Simulation summary

[HSE06 hybrid DFT] TlAgW₂O₈ (No. 13): heat of formation = -1.56 eV/atom
[DFT (PBEsol)] BaSc₅Ru₄ (No. 129): heat of formation = -0.41 eV/atom
[r2SCAN meta-GGA] Pt₂Ga₃ (No. 164): heat of formation = -0.64 eV/atom
[r2SCAN meta-GGA] Sn₄B₂O₁₁ (No. 30): heat of formation = -1.99 eV/atom
[HSE06 hybrid DFT] Bi₁₂PdTa₃O₂₇F (No. 1): heat of formation = -1.55 eV/atom
[rev-vdW-DF2] Tl2SrO2 (R-3m): heat of formation = -1.60 eV/atom
[r2SCAN meta-GGA] full-Heusler Fe₂TiGe: heat of formation = -0.29 eV/atom
[r2SCAN meta-GGA] La3TaS7 (P63): heat of formation = -2.05 eV/atom
[r2SCAN meta-GGA] Ta₃Sb₅O₁₆ (No. 1): heat of formation = -2.19 eV/atom
[r2SCAN meta-GGA] TlSc3S5 (P21/m): heat of formation = -1.93 eV/atom
[r²SCAN+rVV10] AsO₂F (No. 9): heat of formation = -1.42 eV/atom
[r2SCAN meta-GGA] Ta7Ru16Al9 (P4/mmm): heat of formation = -0.82 eV/atom
[HSE06 hybrid DFT] Zn₃MoN₄ (No. 215): heat of formation = -0.19 eV/atom
[r²SCAN+D4] ZnHPTeO₆ (No. 4): heat of formation = -1.67 eV/atom
[r2SCAN meta-GGA] Zr₃Pt₂N₂ (No. 194): heat of formation = -1.33 eV/atom
[r2SCAN meta-GGA] Ru3B (P63/mcm), no spin: heat of formation = 0.06 eV/atom